* Ca (111)/InGaO3 (0001) contact: r2SCAN+rVV10 with HSE06 band edges (remark: this method failed a lab check: a barrier's change between two metals on one substrate) Φ_Bn -0.334 eV, Φ_Bp 3.63 eV
* NbGa3 (101)/Al2TiO5 (010) contact: r2SCAN+rVV10 with HSE06 band edges (remark: this method failed a lab check: a barrier's change between two metals on one substrate) Φ_Bn 0.548 eV, Φ_Bp 4.17 eV
* Nb3Au (100)/Na2S5 (001) contact: r2SCAN+rVV10 with HSE06 band edges (remark: this method failed a lab check: a barrier's change between two metals on one substrate) Φ_Bn 1.94 eV, Φ_Bp 0.843 eV
* Ta (110)/SnS2 (0001) contact: r2SCAN+rVV10 with HSE06 band edges (remark: this method failed a lab check: a barrier's change between two metals on one substrate) Φ_Bn 0.832 eV, Φ_Bp 1.45 eV
* P4/nmm TaMoN(001) on P42/nmc ZrO2(100), fit 2: r2SCAN+rVV10 with HSE06 band edges (remark: this method failed a lab check: a barrier's change between two metals on one substrate) Φ_Bn 1.05 eV, Φ_Bp 4.65 eV
* Cmcm YGe(001) on P-3m1 CaMg2Sb2(0001): r2SCAN+rVV10 with HSE06 band edges (remark: this method failed a lab check: a barrier's change between two metals on one substrate) Φ_Bn 0.846 eV, Φ_Bp 0.328 eV
* Os(0001) on Ca-ended CaTiO3(010) (orthorhombic perovskite structure): r2SCAN+rVV10 with HSE06 band edges Φ_Bn 1.66 eV
* P4/mmm MnPd(101) on Pnma MgB4(001): r2SCAN+rVV10 with HSE06 band edges (remark: this method failed a lab check: a barrier's change between two metals on one substrate) Φ_Bn 0.868 eV, Φ_Bp -0.194 eV
* Mo2N (001)/Ba2HfS4 (001) contact: r2SCAN+rVV10 with HSE06 band edges (remark: this method failed a lab check: a barrier's change between two metals on one substrate) Φ_Bn -0.682 eV, Φ_Bp 2.30 eV
* Zn (0001)/Na2Se (111) contact: r2SCAN+rVV10 with HSE06 band edges (remark: this method failed a lab check: a barrier's change between two metals on one substrate) Φ_Bn 1.09 eV, Φ_Bp 1.85 eV
* Pnma HfSi(110) on P63/mmc MoTe2(0001): r2SCAN+rVV10 with HSE06 band edges (remark: this method failed a lab check: a barrier's change between two metals on one substrate) Φ_Bn 0.252 eV, Φ_Bp 0.957 eV
* ZrSiSe/α-In2Se3 monolayer (tetrahedral In down): r2SCAN+rVV10 with HSE06 band edges (remark: this method failed a lab check: a barrier's change between two contacts, against spectra) Φ_Bn 0.876 eV, Φ_Bp 0.662 eV
* AlGaAs2 (110)/TiB2 interface: r2SCAN with HSE06 band edges (remark: this method failed a lab check: a barrier's change between two contacts on one III–V crystal; this method failed a lab check: a barrier's change between two nitrides or other such compounds on Si or Ge) Φ_Bn 0.691 eV, Φ_Bp 1.05 eV
* Fm-3m Ir(111) on P3121 AlAsO4(0001): r2SCAN+rVV10 with HSE06 band edges (remark: this method failed a lab check: a barrier's change between two metals on one substrate) Φ_Bn 1.46 eV, Φ_Bp 4.77 eV
* Ag3Sn (100)/ZnGa2O4 (111) contact: r2SCAN+rVV10 with HSE06 band edges (remark: this method failed a lab check: a barrier's change between two metals on one substrate) Φ_Bn 1.42 eV, Φ_Bp 2.99 eV
* MoSi2 (001)/cubic La2O3 (110) contact: r2SCAN+rVV10 with HSE06 band edges (remark: this method failed a lab check: a barrier's change between two metals on one substrate) Φ_Bn 1.79 eV, Φ_Bp 3.12 eV
* Be (0001)/hexagonal BN (0001) contact: r2SCAN+rVV10 with HSE06 band edges (remark: this method failed a lab check: a barrier's change between two metals on one substrate) Φ_Bn 3.85 eV, Φ_Bp 1.67 eV
* Fm-3m Al(110) on Fm-3m K2Pt(110), fit 3: r2SCAN+rVV10 with HSE06 band edges (remark: this method failed a lab check: a barrier's change between two metals on one substrate) Φ_Bn 0.278 eV, Φ_Bp 1.55 eV
* monolayer TiS3 on Sn(101): r2SCAN+rVV10 with HSE06 band edges (remark: this method failed a lab check: a barrier's change between two contacts, against spectra) Φ_Bn 0.225 eV, Φ_Bp 0.891 eV
* CoSi (110)/YAlO3 (100) contact, fit 2: r2SCAN+rVV10 with HSE06 band edges (remark: this method failed a lab check: a barrier's change between two metals on one substrate) Φ_Bn 3.15 eV, Φ_Bp 4.21 eV
* LaGa2 (10-12)/Y3Al5O12 (100) contact: r2SCAN+rVV10 with HSE06 band edges (remark: this method failed a lab check: a barrier's change between two metals on one substrate) Φ_Bn 1.27 eV, Φ_Bp 4.98 eV
* Ge (001)/Ir2Si interface: r2SCAN with HSE06 band edges Φ_Bn 0.804 eV, Φ_Bp -0.152 eV
* TiN (100)/ZnSe2 (100) contact: r2SCAN+rVV10 with HSE06 band edges (remark: this method failed a lab check: a barrier's change between two metals on one substrate) Φ_Bn 0.501 eV, Φ_Bp 1.15 eV
* BeTe (110)/Sm interface: r2SCAN with HSE06 band edges (remark: this method failed a lab check: a barrier's change between two contacts on one III–V crystal; this method failed a lab check: a barrier's change between two nitrides or other such compounds on Si or Ge; 4f levels left out) Φ_Bn 1.23 eV, Φ_Bp 1.18 eV